1. rocksalt CTa [Fm-3m], B on the C site (BC), 1 out of 16: PBEsol near-Fermi-level density of states (DOS, window half-width ≈ 0.4 eV) 0.317 states/eV per atom
2. MoNiCuAl intermetallic [Pmmm]: r2SCAN near-Fermi-level density of states (DOS, window half-width ≈ 0.4 eV) 0.907 states/eV per atom
3. ordered PtS0.5SeTe0.5 [Cm], neutral vacancy on the Te sublattice (VTe), 36-atom supercell: PBEsol near-Fermi-level density of states (DOS, window half-width ≈ 0.4 eV) 0.313 states/eV per atom
4. ordered CdS0.5Se0.5 [R-3m], Cl on the S site (ClS), 25% Cl doping: PBEsol (remark: doubtful) near-Fermi-level density of states (DOS, window half-width ≈ 0.4 eV) 0.098 states/eV per atom
5. WTaS2Se2 [P-6m2], neutral Se-on-S antisite, 24-atom cell: PBE+D3(BJ) near-Fermi-level density of states (DOS, window half-width ≈ 0.4 eV) 0.364 states/eV per atom
6. ordered Hf0.25Ti0.75Si [Pm]: PBE near-Fermi-level density of states (DOS, window half-width ≈ 0.4 eV) 0.399 states/eV per atom
7. TaMoS2Te2 [P-6m2]: rev-vdW-DF2 (remark: doubtful) near-Fermi-level density of states (DOS, window half-width ≈ 0.4 eV) 0.565 states/eV per atom
8. TaSiAs [P4/nmm]: PBEsol near-Fermi-level density of states (DOS, window half-width ≈ 0.4 eV) 0.244 states/eV per atom
9. manganese sulfide (MnS2) [Pa-3]: LDA near-Fermi-level density of states (DOS, window half-width ≈ 0.4 eV) 0.774 states/eV per atom, near-EF spin polarization -94.45 %, highest spin moment of any atom 1.083 μ_B [lab value: MnS2 (pyrite, Pa-3): ordered moment 5 μB (for Mn)]
10. silver subfluoride (Ag2F), C on the F site (CF), 25% C doping: r2SCAN (remark: doubtful) near-Fermi-level density of states (DOS, window half-width ≈ 0.4 eV) 0.377 states/eV per atom
11. Ge3Si7Sn2 [P3m1], P on the Si site (PSi) (site 5 of 7), 1 out of 21: PBE near-Fermi-level density of states (DOS, window half-width ≈ 0.4 eV) 0.154 states/eV per atom
12. Ca2Au2Pb intermetallic [P4/mbm], Cd on the Pb site (CdPb), 1 out of 6: LDA near-Fermi-level density of states (DOS, window half-width ≈ 0.4 eV) 0.437 states/eV per atom
13. hafnium zirconium niobium nitride (Hf2Zr2NbN5) [R3m], Ti on the Zr site (TiZr) (site 2 of 2), 25% Ti doping: r2SCAN+SOC near-Fermi-level density of states (DOS, window half-width ≈ 0.4 eV) 0.341 states/eV per atom
14. β-AuSe [C2/m], Zn substituting for Au (4-fold site), 1 in 16: vdW-DF-C09 near-Fermi-level density of states (DOS, window half-width ≈ 0.4 eV) 0.232 states/eV per atom
15. silver tin antimonide (Ag12Sn3Sb) [Pmm2]: LDA near-Fermi-level density of states (DOS, window half-width ≈ 0.4 eV) 0.245 states/eV per atom
16. ordered Cu2Sb0.5As0.5 [P4mm]: PW91 near-Fermi-level density of states (DOS, window half-width ≈ 0.4 eV) 0.317 states/eV per atom
17. VMoSTe3 [P3m1]: r2SCAN near-Fermi-level density of states (DOS, window half-width ≈ 0.4 eV) 0.194 states/eV per atom, near-EF spin polarization -0.61 %, highest spin moment of any atom 1.179 μ_B
18. CuZr2Sb3 [P-4m2]: PBEsol near-Fermi-level density of states (DOS, window half-width ≈ 0.4 eV) 0.569 states/eV per atom
19. Li4Mg2PbSn intermetallic [R-3m], neutral Li-on-Sn antisite (LiSn), 32-atom supercell: PBE near-Fermi-level density of states (DOS, window half-width ≈ 0.4 eV) 0.271 states/eV per atom
20. MnP-type PtSi, Zn on the Pt site (ZnPt), 25% Zn doping: LDA near-Fermi-level density of states (DOS, window half-width ≈ 0.4 eV) 0.300 states/eV per atom
21. CSi5 [P-6m2], neutral vacancy on the Si sublattice (VSi) (site 4 of 5), 36-atom supercell: r2SCAN near-Fermi-level density of states (DOS, window half-width ≈ 0.4 eV) 0.176 states/eV per atom
22. LiPt6Pd intermetallic [P4/mmm]: PBE near-Fermi-level density of states (DOS, window half-width ≈ 0.4 eV) 1.070 states/eV per atom
23. lithium copper phosphide (LiCu2P2) [I4/mmm]: PBE near-Fermi-level density of states (DOS, window half-width ≈ 0.4 eV) 0.200 states/eV per atom
24. magnesium tin arsenide (Mg6SnAs) [Amm2], Ag on the Mg site (AgMg) (next to 10 Mg and 2 Sn), 8.33% Ag doping: PBEsol near-Fermi-level density of states (DOS, window half-width ≈ 0.4 eV) 0.359 states/eV per atom
25. niobium molybdenum nitride (NbMoN2) [P3m1]: r2SCAN near-Fermi-level density of states (DOS, window half-width ≈ 0.4 eV) 0.318 states/eV per atom
26. hafnium zirconium titanium nitride (HfZrTiN3) [P3m1], F on the N site (FN) (site 4 of 6), 5.56% F doping: LDA near-Fermi-level density of states (DOS, window half-width ≈ 0.4 eV) 0.354 states/eV per atom
27. Rh2CoNiAl4 intermetallic [P4/mmm]: PBE near-Fermi-level density of states (DOS, window half-width ≈ 0.4 eV) 0.473 states/eV per atom, near-EF spin polarization 4.20 %, highest spin moment of any atom 0.164 μ_B
28. zirconium titanium silicide (Zr3Ti2Si3) [P6_3/mcm], Hf on the Ti site (HfTi), 1 out of 8: r2SCAN near-Fermi-level density of states (DOS, window half-width ≈ 0.4 eV) 0.534 states/eV per atom
29. strontium copper phosphide (SrCuP) [P6_3/mmc], Sn on the P site (SnP), 1 out of 8: r2SCAN+D3(BJ)-ATM near-Fermi-level density of states (DOS, window half-width ≈ 0.4 eV) 0.143 states/eV per atom
30. copper nickel sulfide (CuNiS2) [P3m1], Mn on the Ni site (MnNi) (site 3 of 3), 1 out of 9: r2SCAN (remark: doubtful) near-Fermi-level density of states (DOS, window half-width ≈ 0.4 eV) 0.405 states/eV per atom, near-EF spin polarization 3.32 %, total magnetic moment per cell 3.421 μ_B, highest spin moment of any atom 3.444 μ_B
31. FeCoNi intermetallic [I4mm]: PBE near-Fermi-level density of states (DOS, window half-width ≈ 0.4 eV) 1.073 states/eV per atom, near-EF spin polarization -62.35 %, highest spin moment of any atom 2.629 μ_B
32. AlGa2PSb2 [P3m1], Ge on the Sb site (GeSb) (next to 1 Al and 3 Ga), 1 out of 8: SCAN near-Fermi-level density of states (DOS, window half-width ≈ 0.4 eV) 0.149 states/eV per atom